Calculated properties

r2SCAN on HSE06 geometries run on 4H-SiC [P6_3mc, hexagonal], complex formed by a vanadium-for-Si substitution and a Mg-for-Si substitution, 4H polytype, charge 0, spin 1/2, on the hexagonal site of Si and the quasi-cubic site of Si, about C1 symmetry, nucleus: C with 3 Si at 1.85 to 1.86 Å and 1 Mg at 2.16 Å, with the most spin finished: local spin population from Voronoi analysis = 0.422 electrons
r2SCAN on HSE06 geometries run on rutile SnO2 [P42/mnm], Ni on Sn's site, charge +1, spin 1/2, about C2v symmetry, nucleus: Ni with 6 O at 1.85 to 1.93 Å, part of the defect, 1.93 Å from the atom with the most spin finished: local spin population from Voronoi analysis = -0.012 electrons
DD-PBE0 on HSE06 geometries run on hexagonal La2O3 [P-3m1], Hf on La's site next to a vacancy of O, charge -2, spin 3/2, on the O site with 4 La at a mean 2.39 Å, about C3v symmetry, nucleus: La with 7 O at 2.36 to 2.80 Å, 3.69 Å from the atom with the most spin (remark: the ground state is unsure) finished: local spin population from Voronoi analysis = 0.149 electrons
PBEsol on HSE06 geometries run on monoclinic ZrO2, H_{i}-La_{Zr} complex, charge -1, spin 1/2, about C1 symmetry, nucleus: Zr with 7 O at 2.04 to 2.26 Å, 3.34 Å from the atom with the most spin (remark: this charge is never the stable one) finished: local spin population from Voronoi analysis = 0.061 electrons
HSE06 run on Si, Cl_{i}, charge 0, spin 1/2, about C2 symmetry, nucleus: Si with 4 Si at 2.30 to 2.38 Å, 2.37 Å from the atom with the most spin, mean of 2 alike (remark: the cell is far too small for this state; sensitive to the k-mesh) finished: local spin population from Voronoi analysis = 0.019 electrons, integrated s spin density inside the atomic PAW sphere = 0.002 electrons, atomic p spin population ρp (PAW sphere) = 0.003 electrons, d-projected spin magnetization within the atom's PAW sphere = 0.001 electrons
r2SCAN on HSE06 geometries run on GaN, O_{N}-Fe_{Ga} complex, charge +1, spin 5/2, about Cs symmetry, nucleus: Fe with 3 N at 1.94 Å and 1 O at 2.03 Å, part of the defect and with the most spin finished: local spin population from Voronoi analysis = 4.007 electrons
HSE06 run on Ge, Co_{Ge}, at the measured lattice, charge -1, spin 1, about C3v symmetry, nucleus: Ge with 1 Co at 2.39 Å and 3 Ge at 2.44 to 2.46 Å, 2.39 Å from the atom with the most spin (remark: sensitive to the k-mesh) finished: local spin population from Voronoi analysis = -0.136 electrons, integrated s spin density inside the atomic PAW sphere = -0.009 electrons, atomic p spin population ρp (PAW sphere) = -0.101 electrons, d-projected spin magnetization within the atom's PAW sphere = 0.003 electrons
r2SCAN on HSE06 geometries run on monoclinic HfO2 [P2_1/c, monoclinic], W_{Hf}-Sn_{Hf} complex, charge 0, spin 1, about C1 symmetry, nucleus: W with 7 O at 2.02 to 2.19 Å, part of the defect and with the most spin finished: local spin population from Voronoi analysis = 1.460 electrons
DD-PBE0 on HSE06 geometries run on ZrHfO4 [Pc, monoclinic], Zn_{Hf}, polar orthorhombic phase, Hf and Zr in alternate (001) planes, charge -1, spin 1/2, about C1 symmetry, nucleus: Zn with 6 O at 2.09 to 2.26 Å, part of the defect, 2.09 Å from the atom with the most spin (remark: this charge is never the stable one) finished: local spin population from Voronoi analysis = -0.002 electrons
HSE06 run on GaP, H_{i}-Mg_{Ga} complex, charge -1, spin 1/2, about Cs symmetry, nucleus: Ga with 4 P at 2.34 to 2.37 Å and 1 H at 2.61 Å, 3.88 Å from the atom with the most spin, mean of 2 alike (remark: this charge is never the stable one) finished: local spin population from Voronoi analysis = 0.011 electrons, integrated s spin density inside the atomic PAW sphere = 0.009 electrons, atomic p spin population ρp (PAW sphere) = 0.001 electrons, d-projected spin magnetization within the atom's PAW sphere = 0.002 electrons
HSE06 run on hafnon (HfSiO4), H_{i}-Si_{Hf} complex, charge +2, spin 1/2, about C1 symmetry, nucleus: Hf with 8 O at 2.05 to 2.56 Å, 2.15 Å from the atom with the most spin finished: local spin population from Voronoi analysis = -0.012 electrons, atomic p spin population ρp (PAW sphere) = -0.001 electrons, d-projected spin magnetization within the atom's PAW sphere = -0.011 electrons
PBEsol on HSE06 geometries run on Si2N2O [Cmc2_1, orthorhombic], P_{Si}-C_{N} complex, charge +1, spin 1/2, about C1 symmetry, nucleus: Si with 1 O at 1.62 Å, 2 N at 1.71 to 1.72 Å and 1 C at 1.83 Å, 1.83 Å from the atom with the most spin, mean of 2 alike finished: local spin population from Voronoi analysis = 0.008 electrons